zinc-blende ZnS (F-43m), Cr_Zn, most stable geometry for each charge state by HSE06 hybrid DFT (remark: not checked against measurements) -> defect level E(+1/0) − E_v, hydrostatic strain with ΔV/V₀ = -1.5% 0.853 eV, defect level E(+1/0) − E_v, hydrostatic strain with ΔV/V₀ = +1.5% 0.848 eV, charge transition level ε(+1/0) relative to the VBM at -2% biaxial strain in the (001) plane, most favorable defect orientation 0.806 eV, charge transition level ε(+1/0) relative to the VBM at +2% biaxial strain in the (001) plane, most favorable defect orientation 0.723 eV, (+1/0) charge transition level above the VBM at -1% strain under uniaxial stress along [110], most favorable defect orientation 0.803 eV, (+1/0) charge transition level above the VBM at +1% strain under uniaxial stress along [110], most favorable defect orientation 0.838 eV
AlN, Zn_Al–Zn_Al center, most stable geometry for each charge state by HSE06 hybrid DFT (remark: the spin is unsure; its two charges lie on unlike sites or axes; not checked against measurements) -> defect level E(+1/0) − E_v, hydrostatic strain with ΔV/V₀ = -1.5% 0.297 eV, defect level E(+1/0) − E_v, hydrostatic strain with ΔV/V₀ = +1.5% 0.286 eV, Fermi level above E_V at which the stable charge state changes between +1 and 0, with -2% biaxial strain in the (001) plane 0.502 eV, Fermi level above E_V at which the stable charge state changes between +1 and 0, with +2% biaxial strain in the (001) plane 0.048 eV, (+1/0) charge transition level above the VBM at -1% strain under uniaxial stress along [100], most favorable defect orientation 0.394 eV, (+1/0) charge transition level above the VBM at +1% strain under uniaxial stress along [100], most favorable defect orientation 0.268 eV
hafnon (HfSiO4), F_O–B_Si center, most stable geometry for each charge state by HSE06 hybrid DFT (remark: the pair may not be bound; not checked against measurements) -> defect level E(0/-2) − E_v, hydrostatic strain with ΔV/V₀ = -1.5% 6.547 eV, defect level E(0/-2) − E_v, hydrostatic strain with ΔV/V₀ = +1.5% 6.448 eV, Fermi level above E_V at which the stable charge state changes between 0 and -2, with -2% biaxial strain in the (001) plane 6.487 eV, Fermi level above E_V at which the stable charge state changes between 0 and -2, with +2% biaxial strain in the (001) plane 6.497 eV, (0/-2) charge transition level above the VBM at -1% strain under uniaxial stress along [100], most favorable defect orientation 6.504 eV, (0/-2) charge transition level above the VBM at +1% strain under uniaxial stress along [100], most favorable defect orientation 6.507 eV
alpha-Al2O3 (R-3c), C on O's site next to Mg on Al's site, in its lowest form at each charge by HSE06 hybrid DFT (remark: the supercell may bias an open shell's anisotropy; its two charges lie on unlike sites or axes; not checked against measurements) -> defect level E(+1/0) − E_v, hydrostatic strain with ΔV/V₀ = -1.5% 3.355 eV, defect level E(+1/0) − E_v, hydrostatic strain with ΔV/V₀ = +1.5% 3.305 eV, Fermi level above E_V at which the stable charge state changes between +1 and 0, with +2% biaxial strain in the (001) plane 3.188 eV, (+1/0) charge transition level above the VBM at -1% strain under uniaxial stress along [100], most favorable defect orientation 3.337 eV, (+1/0) charge transition level above the VBM at +1% strain under uniaxial stress along [100], most favorable defect orientation 3.359 eV
AlAs, Mn_Al, most stable geometry for each charge state by HSE06 hybrid DFT (remark: not checked against measurements) -> defect level E(+1/0) − E_v, hydrostatic strain with ΔV/V₀ = -1.5% 0.029 eV, defect level E(+1/0) − E_v, hydrostatic strain with ΔV/V₀ = +1.5% 0.023 eV, charge transition level ε(+1/0) relative to the VBM at -2% biaxial strain in the (001) plane, most favorable defect orientation 0.040 eV, (+1/0) charge transition level above the VBM at +1% strain under uniaxial stress along [110], most favorable defect orientation 0.018 eV
Si, Se_Si–Se_Si center, most stable geometry for each charge state by HSE06 hybrid DFT -> defect level E(+1/0) − E_v, hydrostatic strain with ΔV/V₀ = -1.5% 0.979 eV, defect level E(+1/0) − E_v, hydrostatic strain with ΔV/V₀ = +1.5% 1.012 eV, charge transition level ε(+1/0) relative to the VBM at -2% biaxial strain in the (001) plane, most favorable defect orientation 0.832 eV, (+1/0) charge transition level above the VBM at -1% strain under uniaxial stress along [110], most favorable defect orientation 0.927 eV, (+1/0) charge transition level above the VBM at +1% strain under uniaxial stress along [110], most favorable defect orientation 0.984 eV
4H-SiC, V_C–Al_Si center, most stable geometry for each charge state by HSE06 hybrid DFT (remark: the spin is unsure; not checked against measurements) -> defect level E(0/-1) − E_v, hydrostatic strain with ΔV/V₀ = -1.5% 2.416 eV, defect level E(0/-1) − E_v, hydrostatic strain with ΔV/V₀ = +1.5% 2.441 eV, Fermi level above E_V at which the stable charge state changes between 0 and -1, with -2% biaxial strain in the (001) plane 2.220 eV, Fermi level above E_V at which the stable charge state changes between 0 and -1, with +2% biaxial strain in the (001) plane 2.412 eV, (0/-1) charge transition level above the VBM at -1% strain under uniaxial stress along [100], most favorable defect orientation 2.294 eV, (0/-1) charge transition level above the VBM at +1% strain under uniaxial stress along [100], most favorable defect orientation 2.384 eV
ZrSiO4 (I41/amd), Al on Si's site next to P on Si's site, in its lowest form at each charge by HSE06 hybrid DFT (remark: the supercell may bias an open shell's anisotropy; not checked against measurements) -> defect level E(+1/0) − E_v, hydrostatic strain with ΔV/V₀ = -1.5% 0.387 eV, defect level E(+1/0) − E_v, hydrostatic strain with ΔV/V₀ = +1.5% 0.416 eV, Fermi level above E_V at which the stable charge state changes between +1 and 0, with -2% biaxial strain in the (001) plane 0.360 eV, Fermi level above E_V at which the stable charge state changes between +1 and 0, with +2% biaxial strain in the (001) plane 0.425 eV, (+1/0) charge transition level above the VBM at -1% strain under uniaxial stress along [100], most favorable defect orientation 0.427 eV, (+1/0) charge transition level above the VBM at +1% strain under uniaxial stress along [100], most favorable defect orientation 0.445 eV
diamond (C), H_i–Sn_C center, most stable geometry for each charge state by HSE06 hybrid DFT (remark: the pair may not be bound) -> defect level E(+1/0) − E_v, hydrostatic strain with ΔV/V₀ = -1.5% 3.028 eV, defect level E(+1/0) − E_v, hydrostatic strain with ΔV/V₀ = +1.5% 2.807 eV, charge transition level ε(+1/0) relative to the VBM at -2% biaxial strain in the (001) plane, most favorable defect orientation 2.732 eV, charge transition level ε(+1/0) relative to the VBM at +2% biaxial strain in the (001) plane, most favorable defect orientation 2.267 eV, (+1/0) charge transition level above the VBM at -1% strain under uniaxial stress along [110], most favorable defect orientation 2.909 eV, (+1/0) charge transition level above the VBM at +1% strain under uniaxial stress along [110], most favorable defect orientation 2.702 eV
ZnO, N_O–Ga_Zn center, most stable geometry for each charge state by HSE06 hybrid DFT (remark: not checked against measurements) -> defect level E(+1/0) − E_v, hydrostatic strain with ΔV/V₀ = -1.5% 0.570 eV, defect level E(+1/0) − E_v, hydrostatic strain with ΔV/V₀ = +1.5% 0.641 eV, Fermi level above E_V at which the stable charge state changes between +1 and 0, with -2% biaxial strain in the (001) plane 0.447 eV, Fermi level above E_V at which the stable charge state changes between +1 and 0, with +2% biaxial strain in the (001) plane 0.763 eV, (+1/0) charge transition level above the VBM at -1% strain under uniaxial stress along [100], most favorable defect orientation 0.565 eV, (+1/0) charge transition level above the VBM at +1% strain under uniaxial stress along [100], most favorable defect orientation 0.612 eV
MgO, Rh_Mg, most stable geometry for each charge state by HSE06 hybrid DFT (remark: the supercell may bias an open shell's anisotropy; not checked against measurements) -> defect level E(+1/0) − E_v, hydrostatic strain with ΔV/V₀ = -1.5% 3.779 eV, defect level E(+1/0) − E_v, hydrostatic strain with ΔV/V₀ = +1.5% 3.686 eV, charge transition level ε(+1/0) relative to the VBM at -2% biaxial strain in the (001) plane, most favorable defect orientation 3.602 eV, charge transition level ε(+1/0) relative to the VBM at +2% biaxial strain in the (001) plane, most favorable defect orientation 3.536 eV, (+1/0) charge transition level above the VBM at -1% strain under uniaxial stress along [110], most favorable defect orientation 3.680 eV, (+1/0) charge transition level above the VBM at +1% strain under uniaxial stress along [110], most favorable defect orientation 3.646 eV
InP, Nb_In, most stable geometry for each charge state by HSE06 hybrid DFT -> defect level E(+1/0) − E_v, hydrostatic strain with ΔV/V₀ = -1.5% 0.616 eV, defect level E(+1/0) − E_v, hydrostatic strain with ΔV/V₀ = +1.5% 0.627 eV, charge transition level ε(+1/0) relative to the VBM at -2% biaxial strain in the (001) plane, most favorable defect orientation 0.575 eV, charge transition level ε(+1/0) relative to the VBM at +2% biaxial strain in the (001) plane, most favorable defect orientation 0.522 eV, (+1/0) charge transition level above the VBM at -1% strain under uniaxial stress along [110], most favorable defect orientation 0.577 eV, (+1/0) charge transition level above the VBM at +1% strain under uniaxial stress along [110], most favorable defect orientation 0.595 eV
monoclinic Ga2O3, C_O–Be_Ga center, most stable geometry for each charge state by HSE06 hybrid DFT (remark: its two charges lie on unlike sites or axes; not checked against measurements) -> defect level E(+3/+1) − E_v, hydrostatic strain with ΔV/V₀ = -1.5% 2.927 eV, defect level E(+3/+1) − E_v, hydrostatic strain with ΔV/V₀ = +1.5% 2.970 eV, Fermi level above E_V at which the stable charge state changes between +3 and +1, with -2% biaxial strain in the (001) plane 3.067 eV, Fermi level above E_V at which the stable charge state changes between +3 and +1, with +2% biaxial strain in the (001) plane 2.725 eV, (+3/+1) charge transition level above the VBM at -1% strain under uniaxial stress along [100] 3.011 eV, (+3/+1) charge transition level above the VBM at +1% strain under uniaxial stress along [100] 2.878 eV
m-ZrO2, V_O–Sr_Zr center, most stable geometry for each charge state by HSE06 hybrid DFT (remark: the supercell may bias an open shell's anisotropy; not checked against measurements) -> defect level E(-1/-2) − E_v, hydrostatic strain with ΔV/V₀ = -1.5% 4.899 eV, defect level E(-1/-2) − E_v, hydrostatic strain with ΔV/V₀ = +1.5% 4.838 eV, Fermi level above E_V at which the stable charge state changes between -1 and -2, with -2% biaxial strain in the (001) plane 5.059 eV, Fermi level above E_V at which the stable charge state changes between -1 and -2, with +2% biaxial strain in the (001) plane 4.730 eV, (-1/-2) charge transition level above the VBM at -1% strain under uniaxial stress along [100] 4.904 eV, (-1/-2) charge transition level above the VBM at +1% strain under uniaxial stress along [100] 4.823 eV
cubic Y2O3 (Ia-3), Al on Y's site next to N on O's site, in its lowest form at each charge by HSE06 hybrid DFT (remark: the supercell may bias an open shell's anisotropy; not checked against measurements) -> defect level E(+2/0) − E_v, hydrostatic strain with ΔV/V₀ = -1.5% 2.239 eV, defect level E(+2/0) − E_v, hydrostatic strain with ΔV/V₀ = +1.5% 2.332 eV, charge transition level ε(+2/0) relative to the VBM at -2% biaxial strain in the (001) plane, most favorable defect orientation 2.204 eV, charge transition level ε(+2/0) relative to the VBM at +2% biaxial strain in the (001) plane, most favorable defect orientation 2.307 eV, (+2/0) charge transition level above the VBM at -1% strain under uniaxial stress along [110], most favorable defect orientation 2.297 eV, (+2/0) charge transition level above the VBM at +1% strain under uniaxial stress along [110], most favorable defect orientation 2.309 eV
HfO2 (Pca21), La on Hf's site next to La on Hf's site, in its lowest form at each charge by HSE06 hybrid DFT (remark: the pair may not be bound; its two charges lie on unlike sites or axes; not checked against measurements) -> defect level E(0/-2) − E_v, hydrostatic strain with ΔV/V₀ = -1.5% 1.060 eV, defect level E(0/-2) − E_v, hydrostatic strain with ΔV/V₀ = +1.5% 1.008 eV, Fermi level above E_V at which the stable charge state changes between 0 and -2, with -2% biaxial strain in the (001) plane 1.036 eV, Fermi level above E_V at which the stable charge state changes between 0 and -2, with +2% biaxial strain in the (001) plane 1.007 eV, (0/-2) charge transition level above the VBM at -1% strain under uniaxial stress along [100] 1.021 eV, (0/-2) charge transition level above the VBM at +1% strain under uniaxial stress along [100] 1.038 eV
GaAs, V_As–Sn_Ga center, most stable geometry for each charge state by HSE06 hybrid DFT -> defect level E(+2/0) − E_v, hydrostatic strain with ΔV/V₀ = -1.5% 0.597 eV, defect level E(+2/0) − E_v, hydrostatic strain with ΔV/V₀ = +1.5% 0.722 eV, charge transition level ε(+2/0) relative to the VBM at +2% biaxial strain in the (001) plane, most favorable defect orientation 0.568 eV, (+2/0) charge transition level above the VBM at -1% strain under uniaxial stress along [110], most favorable defect orientation 0.531 eV, (+2/0) charge transition level above the VBM at +1% strain under uniaxial stress along [110], most favorable defect orientation 0.635 eV
wurtzite BeO, H_i–Li_Be center, most stable geometry for each charge state by HSE06 hybrid DFT (remark: the pair may not be bound; not checked against measurements) -> defect level E(0/-2) − E_v, hydrostatic strain with ΔV/V₀ = -1.5% 6.396 eV, defect level E(0/-2) − E_v, hydrostatic strain with ΔV/V₀ = +1.5% 6.272 eV, Fermi level above E_V at which the stable charge state changes between 0 and -2, with -2% biaxial strain in the (001) plane 6.421 eV, Fermi level above E_V at which the stable charge state changes between 0 and -2, with +2% biaxial strain in the (001) plane 6.111 eV, (0/-2) charge transition level above the VBM at -1% strain under uniaxial stress along [100], most favorable defect orientation 6.357 eV, (0/-2) charge transition level above the VBM at +1% strain under uniaxial stress along [100], most favorable defect orientation 6.291 eV
rutile SnO2, Os_Sn, most stable geometry for each charge state by HSE06 hybrid DFT (remark: the supercell may bias an open shell's anisotropy; not checked against measurements) -> defect level E(+2/+1) − E_v, hydrostatic strain with ΔV/V₀ = -1.5% 0.933 eV, defect level E(+2/+1) − E_v, hydrostatic strain with ΔV/V₀ = +1.5% 0.919 eV, Fermi level above E_V at which the stable charge state changes between +2 and +1, with -2% biaxial strain in the (001) plane 1.074 eV, Fermi level above E_V at which the stable charge state changes between +2 and +1, with +2% biaxial strain in the (001) plane 0.813 eV, (+2/+1) charge transition level above the VBM at -1% strain under uniaxial stress along [100] 0.939 eV, (+2/+1) charge transition level above the VBM at +1% strain under uniaxial stress along [100] 0.912 eV
GaP, V_Ga–Mg_Ga center, most stable geometry for each charge state by HSE06 hybrid DFT (remark: the pair may not be bound; not checked against measurements) -> defect level E(-3/-4) − E_v, hydrostatic strain with ΔV/V₀ = -1.5% 1.727 eV, defect level E(-3/-4) − E_v, hydrostatic strain with ΔV/V₀ = +1.5% 1.698 eV, charge transition level ε(-3/-4) relative to the VBM at -2% biaxial strain in the (001) plane, most favorable defect orientation 1.772 eV, charge transition level ε(-3/-4) relative to the VBM at +2% biaxial strain in the (001) plane, most favorable defect orientation 1.585 eV, (-3/-4) charge transition level above the VBM at -1% strain under uniaxial stress along [110], most favorable defect orientation 1.727 eV, (-3/-4) charge transition level above the VBM at +1% strain under uniaxial stress along [110], most favorable defect orientation 1.679 eV
ZnSe, V_Se–N_Se center, most stable geometry for each charge state by HSE06 hybrid DFT (remark: not checked against measurements) -> defect level E(+1/-1) − E_v, hydrostatic strain with ΔV/V₀ = -1.5% 1.720 eV, defect level E(+1/-1) − E_v, hydrostatic strain with ΔV/V₀ = +1.5% 1.972 eV, charge transition level ε(+1/-1) relative to the VBM at -2% biaxial strain in the (001) plane, most favorable defect orientation 1.645 eV, charge transition level ε(+1/-1) relative to the VBM at +2% biaxial strain in the (001) plane, most favorable defect orientation 1.887 eV, (+1/-1) charge transition level above the VBM at -1% strain under uniaxial stress along [110], most favorable defect orientation 1.756 eV, (+1/-1) charge transition level above the VBM at +1% strain under uniaxial stress along [110], most favorable defect orientation 1.848 eV
GaN, O_N–Mn_Ga center, most stable geometry for each charge state by HSE06 hybrid DFT (remark: not checked against measurements) -> defect level E(+1/0) − E_v, hydrostatic strain with ΔV/V₀ = -1.5% 1.125 eV, defect level E(+1/0) − E_v, hydrostatic strain with ΔV/V₀ = +1.5% 1.046 eV, Fermi level above E_V at which the stable charge state changes between +1 and 0, with -2% biaxial strain in the (001) plane 0.980 eV, Fermi level above E_V at which the stable charge state changes between +1 and 0, with +2% biaxial strain in the (001) plane 1.040 eV, (+1/0) charge transition level above the VBM at -1% strain under uniaxial stress along [100], most favorable defect orientation 1.033 eV, (+1/0) charge transition level above the VBM at +1% strain under uniaxial stress along [100], most favorable defect orientation 1.075 eV
hexagonal La2O3 (P-3m1), V_O–Hf_La center, most stable geometry for each charge state by HSE06 hybrid DFT (remark: the supercell may bias an open shell's anisotropy; its two charges lie on unlike sites or axes; not checked against measurements) -> defect level E(+2/+1) − E_v, hydrostatic strain with ΔV/V₀ = -1.5% 4.280 eV, defect level E(+2/+1) − E_v, hydrostatic strain with ΔV/V₀ = +1.5% 4.180 eV, Fermi level above E_V at which the stable charge state changes between +2 and +1, with -2% biaxial strain in the (001) plane 4.482 eV, (+2/+1) charge transition level above the VBM at -1% strain under uniaxial stress along [100], most favorable defect orientation 4.188 eV, (+2/+1) charge transition level above the VBM at +1% strain under uniaxial stress along [100], most favorable defect orientation 4.178 eV